Computed values

Calculations on neutral oxygen at an interstitial site (O_{i}) in trigonal Nb6SnS8 in P-3 (30-atom supercell) with TM yield a density of states within about 0.4 eV of the Fermi level of 0.261 states/eV per atom. With PBEsol, we obtain for monoclinic VMo2NbS8 in Cm a density of states within about 0.4 eV of the Fermi level of 0.558 states/eV per atom. Calculations on zirconium at the scandium position (ZrSc) in hexagonal Sc2Fe3Al in P63/mmc (on 1 of 12 sublattice sites) with PBEsol yield a density of states within about 0.4 eV of the Fermi level of 0.898 states/eV per atom, a spin polarisation near the Fermi level of -10.69 %, a net spin moment of the cell of 19.34 μB and a largest spin moment on one atom of 1.418 μB. Calculations on neutral zinc on the hafnium site (ZnHf) in trigonal Hf2CuZn6 in P-3m1 (27-atom supercell) with r2SCAN-L yield a density of states within about 0.4 eV of the Fermi level of 0.524 states/eV per atom. With r2SCAN, we obtain for tetragonal Ca3MgAg2 in P4/mmm a density of states within about 0.4 eV of the Fermi level of 0.697 states/eV per atom. With HSE12s, we obtain for orthorhombic V6Cr2Mo3In in Immm a density of states within about 0.4 eV of the Fermi level of 0.584 states/eV per atom. Calculations on manganese at the ruthenium position (MnRu) (8-fold site) in monoclinic Y3Ru3Zn8 in C2/m (on 1 of 6 sublattice sites) with r2SCAN yield a density of states within about 0.4 eV of the Fermi level of 0.574 states/eV per atom, a spin polarisation near the Fermi level of 1.25 %, a net spin moment of the cell of 1.921 μB and a largest spin moment on one atom of 3.510 μB. Calculations on ZrNb2N3 in R32 with HSE06 yield a density of states within about 0.4 eV of the Fermi level of 0.270 states/eV per atom. Calculations on Nb substituting for Pb in PbO2 in Pnma (25% Nb) with r2SCAN yield a density of states within about 0.4 eV of the Fermi level of 0.142 states/eV per atom. Calculations on Ge substituting for As (site 1 of 2) in La5As4Sb in Immm (1 in 12) with r2SCAN yield a density of states within about 0.4 eV of the Fermi level of 0.330 states/eV per atom. Calculations on the neutral carbon vacancy (Vac_{C}) (site 1 of 6) in trigonal VSiC2 in P3m1 (48-atom supercell) with HSE06 yield a density of states within about 0.4 eV of the Fermi level of 0.222 states/eV per atom. Calculations on hexagonal PuCoAl in P-62m with rVV10 (remark: doubtful) yield a density of states within about 0.4 eV of the Fermi level of 2.040 states/eV per atom, a spin polarisation near the Fermi level of 65.57 % and a largest spin moment on one atom of 4.838 μB. With LDA, we obtain for Fe2P-type Pt2Ge a density of states within about 0.4 eV of the Fermi level of 0.236 states/eV per atom. With rMS-RPBEl, we obtain for neutral platinum on the selenium site (Pt_{Se}) (site 9 of 9) in trigonal VPt4SSe9 in P3m1 (45-atom supercell) a density of states within about 0.4 eV of the Fermi level of 0.239 states/eV per atom, a spin polarisation near the Fermi level of 42.79 %, a net spin moment of the cell of 3.968 μB and a largest spin moment on one atom of 1.625 μB. With PBEsol, we obtain for hexagonal Zr4GaPN2 in P-6m2 a density of states within about 0.4 eV of the Fermi level of 0.295 states/eV per atom. With PBEsol, we obtain for monoclinic TaTi3Cu6Ga2 in Cm (remark: doubtful: it relaxed to a cell whose proportions differ from the given one's by over 8%) a density of states within about 0.4 eV of the Fermi level of 0.959 states/eV per atom, a spin polarisation near the Fermi level of 0.55 %, a largest spin moment on one atom of 0.520 μB and an energy of mixing from Ti2Cu3Ga and Ta2Cu3Ga in the Cmmm structure of 10.26 meV/atom.